When cobalt at the [1-10] tilt Σ3 (111) symmetric coincidence-site-lattice grain boundary in BCC W (energetically preferred site, 0.70 nm² of boundary area per solute atom) is calculated with DFT (r2SCAN), the distance from the Co solute to the nearest W atom is 2.25 Å, the q_Bader of the Co solute is -0.69 e, the on-site moment of the Co solute by Hirshfeld population analysis is 0.00 μB and the Voronoi volume of the Co solute is 13.2 Å3.